Fm-3m Pt(111) on Fddd TiSi2(001) by r2SCAN+rVV10 => work of separation W$_{sep}$ 5.19 J/m², shortest film–substrate distance 2.34 Å, contact potential difference Φ(film) − Φ(substrate) 2.25 eV
I4$_{1}$/a CaMoO$_{4}$(001)/I$\bar{4}$ Cu$_{2}$ZnSnS$_{4}$(001) stack, lattice match 2 by r2SCAN+rVV10 => work of separation W$_{sep}$ 0.696 J/m², shortest film–substrate distance 2.08 Å, interface dipole -0.517 eV
Fm$\bar{3}$m Rh(111)/Pm$\bar{3}$m TmTl(111) stack by r2SCAN+rVV10 => work of separation W$_{sep}$ 3.95 J/m², shortest film–substrate distance 2.57 Å, contact potential difference Φ(film) − Φ(substrate) 2.21 eV
I4/mmm In(001) on P-3m1 SrMg2As2(10-11), fit 4 by r2SCAN+rVV10 (remark: this method failed a lab check: work of separation) => work of separation W$_{sep}$ 0.691 J/m²
P$\bar{3}$m1 CaI$_{2}$(0001)/P4$_{2}$/mnm TiO$_{2}$(100) stack by r2SCAN+rVV10 => work of separation W$_{sep}$ 0.166 J/m², shortest film–substrate distance 3.23 Å, interface dipole -0.0406 eV
Fm-3m PbSe(100) on Fm-3m ZrO2(111) by r2SCAN+rVV10 => work of separation W$_{sep}$ 0.482 J/m², shortest film–substrate distance 2.57 Å, interface dipole -0.492 eV
F$\bar{4}$3m ZnTe(111)B/R$\bar{3}$m Sb$_{2}$Te$_{3}$(0001) stack by r2SCAN+rVV10 => work of separation W$_{sep}$ 0.374 J/m², shortest film–substrate distance 2.70 Å, interface dipole 1.36 eV
F$\bar{4}$3m CdS(111)A/P6$_{3}$/mmc InSe(0001) stack by r2SCAN+rVV10 => work of separation W$_{sep}$ 0.369 J/m², shortest film–substrate distance 3.06 Å, interface dipole 0.421 eV
Fm$\bar{3}$m Au(100)/F$\bar{4}$3m GaN(100) stack by r2SCAN+rVV10 (remark: this method failed a lab check: work of separation) => work of separation W$_{sep}$ 2.49 J/m²
P63/mmc Mg(0001) on Pm-3n W(111) by r2SCAN+rVV10 => work of separation W$_{sep}$ 2.99 J/m², shortest film–substrate distance 2.67 Å, contact potential difference Φ(film) − Φ(substrate) -0.633 eV
Fm$\bar{3}$m TiC(100)/Fm$\bar{3}$m MgO(100) stack by r2SCAN+rVV10 (remark: this method failed a lab check: work of separation) => work of separation W$_{sep}$ 2.31 J/m²
Fm-3m NaF(100) on R-3m RbLuSe2(11-20), fit 2 by r2SCAN+rVV10 => work of separation W$_{sep}$ 0.419 J/m², shortest film–substrate distance 2.16 Å, interface dipole -1.79 eV
Fm$\bar{3}$m Pt(111)/P6$_{3}$/mmc Co(0001) stack by r2SCAN+rVV10 => work of separation W$_{sep}$ 4.57 J/m², shortest film–substrate distance 2.41 Å, contact potential difference Φ(film) − Φ(substrate) 0.691 eV
Fm$\bar{3}$m SrF$_{2}$(110)/P$\bar{4}$m2 InGaAs$_{2}$(100) [zincblende (110)] stack, lattice match 3 by r2SCAN+rVV10 => work of separation W$_{sep}$ 0.385 J/m², shortest film–substrate distance 2.12 Å, interface dipole -1.81 eV
I4$_{1}$/amd TiO$_{2}$(112)/F$\bar{4}$3m ZnSe(110) stack by r2SCAN+rVV10 => work of separation W$_{sep}$ 0.274 J/m², shortest film–substrate distance 1.90 Å, interface dipole -0.172 eV
P$\bar{3}$m1 CaO$_{2}$H$_{2}$(0001)/P4$_{2}$/nmc HfO$_{2}$(101) stack by r2SCAN+rVV10 => work of separation W$_{sep}$ 0.870 J/m², shortest film–substrate distance 1.51 Å, interface dipole -2.96 eV
Im$\bar{3}$m Fe(110)/F$\bar{4}$3m GaN(110) stack, lattice match 2 by r2SCAN+rVV10 (remark: this method failed a lab check: work of separation) => work of separation W$_{sep}$ 2.42 J/m²
Pm-3m PrCd(110) on Fm-3m KF(100), fit 2 by r2SCAN+rVV10 (remark: this method failed a lab check: work of separation) => work of separation W$_{sep}$ 0.507 J/m²
Cmcm Al$_{2}$TiO$_{5}$(010)/F$\bar{4}$3m GaAs(110) stack by r2SCAN+rVV10 => work of separation W$_{sep}$ 0.252 J/m², shortest film–substrate distance 1.96 Å, interface dipole 0.332 eV
Fm$\bar{3}$m CaSe(100)/R$\bar{3}$m Bi$_{2}$Se$_{3}$(0001) stack by r2SCAN+rVV10 => work of separation W$_{sep}$ 0.304 J/m², shortest film–substrate distance 3.28 Å, interface dipole -0.251 eV
Fm$\bar{3}$m Au(100)/I4/mmm Ba$_{2}$PbO$_{4}$(001) stack by r2SCAN+rVV10 (remark: this method failed a lab check: work of separation) => work of separation W$_{sep}$ 0.833 J/m²
Pnma SrSnO$_{3}$(010)/Pbam PbZrO$_{3}$(001) stack by r2SCAN+rVV10 => work of separation W$_{sep}$ 2.67 J/m², shortest film–substrate distance 2.06 Å, interface dipole -1.20 eV
P6$_{3}$/mmc Pt$_{2}$B(0001)/Fd$\bar{3}$m Si(111) stack, lattice match 2 by r2SCAN+rVV10 (remark: this method failed a lab check: work of separation) => work of separation W$_{sep}$ 3.64 J/m²
Fm$\bar{3}$m Au(100)/P4/mmm TiAl(110) stack, lattice match 2 by r2SCAN+rVV10 => work of separation W$_{sep}$ 3.77 J/m², shortest film–substrate distance 2.70 Å, contact potential difference Φ(film) − Φ(substrate) 0.962 eV